{"formula": "AlTa3N4", "sg": "Pm-3m", "xc": "r2SCAN", "calculated band gap [eV]": 0.0}
{"formula": "ordered Mg0.5Cd0.5SnP2", "sg": "I-4, tetragonal", "xc": "DD-RSH-CAM with spin-orbit coupling", "calculated band gap [eV]": 1.7}
{"formula": "ordered CdGe0.5Si0.5P2", "sg": "I-4, tetragonal", "xc": "HSE06", "calculated band gap [eV]": 2.1}
{"formula": "strontium samarium cobalt oxide (SrSmCoO4)", "sg": "I4mm, tetragonal", "xc": "HSE06", "remark": "4f levels left out", "calculated band gap [eV]": 2.9}
{"formula": "Sc2OsPb intermetallic", "sg": "P4/mmm, tetragonal", "xc": "r2SCAN", "calculated band gap [eV]": 0.0}
{"formula": "silver magnesium gallium telluride (AgMgGaTe3)", "sg": "C2221, orthorhombic", "xc": "r2SCAN+rVV10", "calculated band gap [eV]": 1.3}
{"formula": "Ag2RbAsS4", "sg": "I-42m, tetragonal", "xc": "HSE06", "calculated band gap [eV]": 1.9}
{"formula": "Ac2GeO5", "sg": "Pnma", "xc": "HSE06", "calculated band gap [eV]": 5.1}
{"formula": "AlSiTe3", "sg": "P-31m", "xc": "DD-r2SCANH with spin-orbit coupling", "calculated band gap [eV]": 1.4}
{"formula": "yttrium scandate", "sg": "P63cm, hexagonal", "xc": "HSE06", "calculated band gap [eV]": 4.9, "measured": "YScO3 (phase not stated): band gap 5.8 eV (film, co-sputtered on Ge)"}
{"formula": "barium gallium iodide (Ba4GaI3)", "sg": "C2/m, monoclinic", "xc": "r2SCAN+rVV10", "calculated band gap [eV]": 0.0}
{"formula": "Ga5As3Te3", "sg": "Cm, monoclinic", "xc": "HSE06", "calculated band gap [eV]": 0.2}